Calculated properties

Crystal & Symmetry & Functional & Result \\
\hline
Ac$_4$Pd$_{11}$Au & No. 139 & DFT-r2SCAN & V/N 19.9 Å³/atom \\
BaHg & No. 221 & phonons alone in PBEsol, at 300 K & electron MFP at 300 K 6.9 nm \\
potassium tellurite & No. 147 & DFT-r2SCAN & highest Γ-point phonon frequency without LO–TO splitting 765 cm^-1; wavenumber of the most intense Raman band in the 120–400 cm⁻¹ region 306 cm^-1; Raman efficiency of the most intense line between 120 and 400 cm⁻¹ 39.8 10⁻⁹ per cm and steradian; differential Raman cross-section per unit volume summed over all non-LO lines between 120 and 400 cm⁻¹ 63.8 10⁻⁹ per cm and steradian; integrated intensity of the strongest Raman peak between 120 and 400 cm⁻¹ relative to the whole spectrum 12 % \\
GdRhSnH$_2$ & No. 194 & DFT-r2SCAN & highest Γ-point phonon frequency without LO–TO splitting 1671 cm^-1; frequency of the lowest-lying optical mode 70 cm^-1; ν(H) for oscillation in unison with its own images 982 cm^-1 \\